Calculated properties

- rhombohedral YSc2In2N5 (space group R-3m, no. 166), R-3m site ordering, fraction of unlike pairs = 25%: PBEsol configurational energy relative to the ordered R-3m structure containing 0% unlike pairs 9.092 meV per atom